Computed values

formula; symmetry; system; method; remark; result; observed
rhombohedral Co1 Ni1 Pt2 Si2(11-20) slab; R3m; 3.9 Å film; DFT (PBE); -; "average nearest-neighbor distance ⟨dNN⟩ 2.268 Å; slab thickness d between the centres of the outermost atoms 2.552 Å; shortest interatomic contact 2.203 Å"; -
monoclinic Hf1 S2 Se2 Sn1; P2/m; two-dimensional (2D) nanosheet, 1 layer; PET-MAD-S 1.6 (machine-learned potential); doubtful: it includes the strain energy of another functional's geometry; ΔEf -1.0 eV per atom; -
Ga6 S2 Se1 Te3; -; two-dimensional (2D) nanosheet; HSE06 hybrid DFT; -; theoretical band gap 1.9 eV; -
SnGeSTe; R3m; (11-20) surface, 4.1 Å film; DFT (PBEsol); -; electron affinity (EA) 3.8 eV; -
orthorhombic ordered Ga0.6Al0.4As0.2Sb0.8(1 0 0) slab; Imm2; 4.3 Å film; DFT-LDA; -; electron affinity (EA) 4.2 eV; -
orthorhombic Ag5 Zn3; Amm2; -; DFT (PBEsol); doubtful: the cell and its end members may not have kept one structure; ΔE_mix vs. P63/mmc Zn and P63/mmc Ag -50.26 meV per atom; -
cubic As1 In1(0 0 1) slab; Pa-3; 7.4 Å film; DFT (PBEsol); doubtful: the cells may differ in a second way, such as a distortion that only some of them made, so their differences needn't come from the stated change; surface energy γ 0.3 J/m^2; As1 In1 (F-43m): surface energy 0.43 J/m² (single crystal, (110) face, indentation)
tetragonal Br4 F2 Mg3; I4/mmm; I replacing Br (I_Br), 1 in 16; HSE06@PBE; -; "theoretical largest gap near EF 4.165 eV; theoretical E_gap (HOMO-LUMO) 4.165 eV"; -
YNi2B2C; I4/mmm; -; CHGNet 0.3.0 (machine-learned potential); -; V/N 11 Å³/atom; -
monoclinic B4 Co1 Cr3 Fe1 Mo1; Pm; -; DFT (PBEsol); -; net magnetization 0.2 μB per atom; -
orthorhombic Cu2 S1; Cmcm; P replacing S (P_S), 1 in 8; r²SCAN+SOC; -; substitution energy 0.7 eV; -
monoclinic ordered Zr0.5Ti0.5H; Pm; -; revPBE; -; DOS within ~0.4 eV of EF 0.635 states/eV per atom; -
orthorhombic Ge1 Ni1 Pt1 Si1(1 0 0) slab; Pmn21; 5.4 Å film; DFT (PBE); -; "average nearest-neighbor distance ⟨dNN⟩ 2.347 Å; slab thickness d between the centres of the outermost atoms 3.553 Å; shortest interatomic contact 2.294 Å"; -
monoclinic ordered In0.5Ga0.25Al0.25Sb0.375As0.625; Pm; -; PET-OMAD-S (machine-learned potential); -; K0 52 GPa; -
Zn2SSe; P3m1; -; HSE06@PBE; -; theoretical direct band gap 2.412 eV; -
Ga2AlInAs2Sb2; Pm; -; DFT (PBEsol); -; V/N 27 Å³/atom; -